DFT results

compound & system & method & remark & result \\
\hline
perovskite CaTiO3 with 2 Nd for Ca and 2 Al for Ti in 8 formula units & one quasi-random cell, stress-free, space group Pm & r2SCAN+rVV10 & not checked against measurements & average bond length d$_{av}$ of Al 1.916 Å; shortest Al bond length 1.901 Å; effective coordination number of Al 6; maximum displacement d$_{max}$ of Al from its ideal site 0.04 Å; maximum displacement d$_{max}$ of O from its ideal site 0.52 Å \\
Si-O bond breaking by F⁻(aq) in SiO$_2$ modeled as a Si(OH)$_2$F-OSi(OH)$_3$ cluster & 1 further explicit water, etchant at 1 mol/L, associative path & LC-ωPBE-D3(BJ)/SMD//B3LYP-D4 & this method missed its lab check; with so few waters the barrier may be far off & activation free energy at 25 °C (largest rise from the reactants or any earlier minimum) 69.8 kJ/mol; log10 of the Eyring rate constant per bond (s⁻¹) at 25 °C and 1 M etchant 0.6 \\